TiMoAl6 [C2/m] / PET-OMAD-S (machine-learned potential) / lowest Γ-point phonon frequency excluding acoustic modes (imaginary reported as negative): 163.5 cm⁻¹
LiNbS3 [R-3] / PBEsol / lowest Γ-point phonon frequency excluding acoustic modes (imaginary reported as negative): 100.0 cm⁻¹
VRuO4 [P21/c] / LDA / lowest Γ-point phonon frequency excluding acoustic modes (imaginary reported as negative): -247.3 cm⁻¹
AuIn4 [Ccce] / SevenNet-0 (machine-learned potential) / lowest Γ-point phonon frequency excluding acoustic modes (imaginary reported as negative): 15.28 cm⁻¹
Re3Te2Se2Br [P-1] / PET-OMat-S+D3(BJ) (machine-learned potential) / lowest Γ-point phonon frequency excluding acoustic modes (imaginary reported as negative): 41.89 cm⁻¹
In2GaAlSb4 [R3m] / MACE-MPA-0 (machine-learned potential) / lowest Γ-point phonon frequency excluding acoustic modes (imaginary reported as negative): 30.79 cm⁻¹
Bi2InSbTe6 [Pm] / PET-OMat-S+D3(BJ) (machine-learned potential) / lowest Γ-point phonon frequency excluding acoustic modes (imaginary reported as negative): 40.98 cm⁻¹
ordered Ga0.2Al0.8As [I-4] / MACE-MPA-0+D3(BJ) (machine-learned potential) / lowest Γ-point phonon frequency excluding acoustic modes (imaginary reported as negative): 102.9 cm⁻¹
ordered W0.5Mo0.5N [P3m1] / PBEsol / lowest Γ-point phonon frequency excluding acoustic modes (imaginary reported as negative): 91.69 cm⁻¹
NaScHgCd [P4mm] / PET-OMat-S (machine-learned potential) / lowest Γ-point phonon frequency excluding acoustic modes (imaginary reported as negative): 65.76 cm⁻¹
Pb3Cd2Te5 [C2/m] / PET-OMAD-S (machine-learned potential) / lowest Γ-point phonon frequency excluding acoustic modes (imaginary reported as negative): 32.09 cm⁻¹
InGa2Al2As5 [Cm] / PET-MAD-S 1.6 (machine-learned potential) / lowest Γ-point phonon frequency excluding acoustic modes (imaginary reported as negative): 58.49 cm⁻¹
In3PAsSb [Imm2] / SevenNet-0 (machine-learned potential) / lowest Γ-point phonon frequency excluding acoustic modes (imaginary reported as negative): 43.25 cm⁻¹
SnGeSTe [R3m] / PET-MAD-S 1.6 (machine-learned potential) (remark: doubtful: it relaxed to a cell whose proportions differ from the given one's by over 8%) / lowest Γ-point phonon frequency excluding acoustic modes (imaginary reported as negative): 50.13 cm⁻¹
LuZrAu4 [C2/m] / PBE / lowest Γ-point phonon frequency excluding acoustic modes (imaginary reported as negative): 67.53 cm⁻¹
Bi2SSeTe [R3m] / LDA / lowest Γ-point phonon frequency excluding acoustic modes (imaginary reported as negative): 43.04 cm⁻¹